Simulation summary

compound  system  functional  density of states N(E) averaged over approximately EF ± 0.2 eV [states/eV per atom]
Nb-Pt-Pd compound NbPt4Pd2  slab model of the (110) surface, thickness t ≈ 11 Å (ordered-cell indices), Au substitution at the outermost Pd sites  r²SCAN  0.628